DFT results

(100)-oriented orthorhombic ordered Si₀.₅Ge₀.₂₅Sn₀.₂₅ surface [Ama2, no. 40], 10.0 Å film, hydrogen-capped / PBEsol / IP 4.48 eV
orthorhombic Ni₂Cu₅Al [Pbam, no. 55], neutral Ni monovacancy, 32-atom cell / HSEsol / density of states N(E) averaged over approximately E_F ± 0.4 eV 0.254 states/eV per atom
(100)-oriented tetragonal CaRhCoP₂ surface [I4̄m2, no. 119], 5.8 Å film / HSE06 (remark: doubtful: it includes the strain energy of another functional's geometry) / specific surface energy 1.46 J m-2
monoclinic InGaSSe [C2/m, no. 12], neutral interstitial In, 24-atom cell / r2SCAN+D3(BJ) / maximum displacement of a host atom from its unrelaxed position 2.011 Å